Within rev-vdW-DF2, bromine loss from adsorbed SiBr₂I (SiBr₂I* → SiBrI* + Br*) on the Si/Ti-terminated C54-TiSi₂(131) slab with bulk axes a < b < c is found to have a Si-Br bond length in the transition state (breaking bond) of 2.90 Å, a magnitude of the TS imaginary frequency with the slab atoms held fixed of 72 cm-1, a q_ads(TS), net Bader charge of -0.84 e and a ZPE correction to the forward barrier of -0.01 eV.